## Pd6Ag5Bi in Cmmm, (010) surface, 6.2 Å film
hybrid DFT (HSE06) results
calculated E_gap: 0.0 eV

## NiTa4P in P4/mcc, No. 124
DFT (LDA) results
calculated E_gap: 0.0 eV

## RuN2 (ruthenium dinitride) in Pnnm, No. 58, vanadium substitutional on Ru, substituted fraction x = 1/8
HISS results
total spin magnetic moment of the cell: 1.145 Bohr magnetons
largest local spin magnetic moment μ_spin: 1.162 Bohr magnetons

## CoMn3V2Si2 in R3m, No. 160
DFT (r2SCAN) results
volume: 11 Å3/atom

## ZnCdHgS3 in Cc
DFT-PBEsol results
remark: doubtful
one-third of the trace of the high-frequency dielectric tensor: 7.365
long-wavelength index of refraction (isotropic average): 2.714

## Al4CuAg2 in R3m, No. 160
DFT-PBEsol results
electronic DOS in a window of about ±0.4 eV centered on the Fermi energy: 0.340 states/eV per atom

## (11-20) Hf2CSb surface in P63/mmc, No. 194, t_film = 8.4 Å
BEEF-vdW results
calculated E_gap: 0.0 eV

## (100) YAsO surface in Imm2, No. 44, t_film = 9.8 Å
DFT (LDA) results
remark: doubtful: the cell's symmetry or starting geometry may have kept it from a lower structure
work function: 4.1 eV